| Formula | Symmetry | System | Theory | Remark | Result |
|---|---|---|---|---|---|
| AsBaBiCu | P4/nmm | (100) facet, thickness t = 6.5 Å | DFT-HSE06 | - | calculated band-gap energy 0.00 eV |
| CsTe5TiU | Pmma | - | DFT (LDA) | doubtful: it includes the strain energy of another functional's geometry | formation energy -0.76 eV per atom |
| CsCu2P2Rb3 | Pm | Ba-on-Cs substitution, 1-in-4 replacement | DFT-PBEsol | doubtful | substitutional energy -0.04 eV |
| Ge3Sn | I-42d | (110) facet, 6.3 Å layer with hydrogen surface passivation | r2SCAN+D3(BJ)+SOC | - | CBM depth below vacuum 3.40 eV |